{"formula": "Mn2TmGe2", "sg": "I4/mmm", "case": "+3% isotropic strain within the (110) plane", "xc": "PBEsol", "lattice strain perpendicular to the (110) planes [%]": -1.357}
{"formula": "Zn7CuO8", "sg": "P4/mmm", "case": "-1% biaxial strain in the (110) plane", "xc": "r²SCAN", "lattice strain perpendicular to the (110) planes [%]": 0.993}
{"formula": "Pd2PuSi2", "sg": "I4/mmm", "case": "+2.4% isotropic strain within the (110) plane", "xc": "PBEsol", "lattice strain perpendicular to the (110) planes [%]": -2.782}
{"formula": "Ga5InAg", "sg": "P4/mmm", "case": "+1.2% isotropic strain within the (110) plane", "xc": "r²SCAN", "lattice strain perpendicular to the (110) planes [%]": -2.477}